DFT results

r2SCAN+rVV10 run on Cs7Sr17I39 (space group P1) finished: formation energy per atom = -1.9 eV per atom